Simulation summary

At the PET-OMat-S (machine-learned potential) level, tetragonal La<sub>2</sub>PdPtGe<sub>2</sub>N<sub>2</sub> [P-4m2] shows an energy of mixing from LaPdGeN and LaPtGeN in the P4/nmm structure of -4.152 meV/atom.